{"formula": "alpha-AgGaO2", "sg": "R-3m", "xc": "r²SCAN", "D_calc [g/cm³]": 7.27, "ΔE vs. competing phases [meV/atom]": -63, "cohesive energy (E_coh) [eV atom⁻¹]": 4.27}
{"formula": "tetragonal vanadium sulfide V₃S", "sg": "P4₂/nbc", "xc": "r²SCAN", "D_calc [g/cm³]": 6.17, "ΔE vs. competing phases [meV/atom]": 32, "cohesive energy (E_coh) [eV atom⁻¹]": 4.87, "density of states at the Fermi level [per eV per atom]": 0.63}
{"formula": "rhombohedral bismuth scandium oxide Bi₃ScO₆", "sg": "R-3", "xc": "r²SCAN", "D_calc [g/cm³]": 8.33, "ΔE vs. competing phases [meV/atom]": 106, "cohesive energy (E_coh) [eV atom⁻¹]": 4.61}
{"formula": "rhombohedral Sr₆ScAl(BO₃)₆", "sg": "R-3", "xc": "r²SCAN", "D_calc [g/cm³]": 4.19, "ΔE vs. competing phases [meV/atom]": -17, "cohesive energy (E_coh) [eV atom⁻¹]": 6.48}
{"formula": "Cs5AsS4F2", "sg": "Amm2", "xc": "r²SCAN+rVV10", "D_calc [g/cm³]": 3.60, "ΔE vs. competing phases [meV/atom]": 83, "cohesive energy (E_coh) [eV atom⁻¹]": 3.38}
{"formula": "hexagonal intermetallic ThAl₃", "sg": "P6₃/mmc", "xc": "r²SCAN", "D_calc [g/cm³]": 6.12, "ΔE vs. competing phases [meV/atom]": -36, "cohesive energy (E_coh) [eV atom⁻¹]": 4.61, "density of states at the Fermi level [per eV per atom]": 0.55, "expt.": "density = 6.14 g/cm³ (hexagonal, powder, experimental density; X-ray density is identical)"}
{"formula": "Na2Mg(CO3)2", "sg": "R-3", "xc": "r²SCAN", "D_calc [g/cm³]": 2.77, "ΔE vs. competing phases [meV/atom]": -9, "cohesive energy (E_coh) [eV atom⁻¹]": 5.32, "expt.": "density = 2.729 g/cm³ (288 K)"}
{"formula": "rhombohedral yttrium zirconium nitride YZr₃N₄", "sg": "R-3m", "xc": "r²SCAN", "D_calc [g/cm³]": 6.90, "ΔE vs. competing phases [meV/atom]": 13, "cohesive energy (E_coh) [eV atom⁻¹]": 6.99, "density of states at the Fermi level [per eV per atom]": 0.29}